Q: What does DFT-r2SCAN give for TmNiSi2 in Cmcm?
A: The maximum ρλ over the transport axes is 21.1 ×10⁻¹⁶ Ω m².

Task: estimate the DFT-r2SCAN result for ScIr4ZnGa2 in P4/mmm.
Answer: Drude plasma frequency 4.87 eV, √⟨v_F²⟩ 9.03 ×10⁵ m/s, resistivity–mean free path product (ρλ) 19.0 ×10⁻¹⁶ Ω m², lowest plasma frequency ωp 4.81 eV, ħω_p (max) 4.98 eV and product of bulk resistivity and mean free path (ρ0λ) along the optimal axis 18.0 ×10⁻¹⁶ Ω m²